Formula & Case & Method & Remark & Binding-energy shift of the P 2p photoemission peak from its position in the defect-free material [eV] \\
\hline
3C-GaP & $\mathrm{Pt_{Ga}}$ center, charge -3, atom: P with 1 Pt at 2.30 Å and 3 Ga at 2.30 to 2.31 Å, 2.3 Å from the defect & HSE06 ΔSCF on r2SCAN geometries & such values missed their lab check, which had only other elements; one k-point can split like atoms by about 0.3 eV & -1.22 \\